DFT results

Calculations on In2O3: In2O3 with 2 Ga, 1 O and 1 Si added, and 3 In removed, in charge state −1, structure 8ea3e4 with our DFT code (PBEsol) yield an energy from the start of -0.16 eV.
Calculations on YOBr [P4/nmm, No. 129] with r2SCAN+D4 yield a volume of 20.5 Å³ per atom.
With PBEsol, we obtain for TiCa2S4 [Cmmm, No. 65] a density of 2.62 g/cm³.
With RPBE, we obtain for the TcW4P5(1 0 0) surface [C2, No. 5] an adsorption energy of whole N2 in RPBE of -0.52 eV.
With r2SCAN, we obtain for InO2H2F [Cc, No. 9] a formation energy of -1.67 eV per atom.
With VASP (RPBE), we obtain for the Au3Pd/Pd/Pt(111) slab strained by −1% and held at 150 °C a lowest exchange energy with the second layer of 0.28 eV, a CO adsorption energy of -0.893 eV, a M-CO stretch of atop CO of 406 cm⁻¹ and a C-O stretch of atop CO of 2071 cm⁻¹.
Calculations on the 1:1:1 Br/Cl/NC-terminated Si(111) surface (ε = +2%) with PBEsol (remark: counted from the hydrogen-terminated face) yield an added surface stress of -0.178 N/m.
With r2SCAN+rVV10, we obtain for AlIrBa [P4/nmm, No. 129] a magnetic moment of 0.00 μB per atom.
Calculations on InCsSiO4 [Imm2, No. 44] with HSE06 yield a theoretical band gap of 4.45 eV.
Calculations on TiN-gated HfO2/SiO2 (t_HfO2 = 2.1 nm, t_SiO2 = 0.5 nm, Al ×1 and Zr ×2 in cap plane, VO ×3 in O plane, vacancy ×4 in contact plane, C ×1 in 2nd plane) with Tsu-Esaki tunnelling with the PBEsol/HSE06 barrier and PBEsol band mass yield a log10 of the gate leakage of -5.94 A/cm².
With our DFT code (PBEsol), we obtain for SiO2: α-quartz with 3 Ge and 1 O added, and 3 Si removed, in charge state −2, structure ba752c an energy from the start of -1.23 eV.
Calculations on the GaZrAu2(1 1 0) surface [Fm-3m, No. 225] with r2SCAN yield a work function of 4.45 eV.
Calculations on BaCaSb [I4/mmm] with PBE yield a magnetic moment of 0.00 μB per atom.
Calculations on the (103) surface of TbFe2Si2 [I4/mmm] with r2SCAN yield a surface energy of 1.63 J/m².
Calculations on Ti2B2C [R-3m, No. 166] with PBEsol yield a density of 4.77 g/cm³ and a states at Fermi level of 0.10 per eV per atom.
Calculations on CaMgNi [P-62m] with r2SCAN yield a volume of 20.9 Å³ per atom.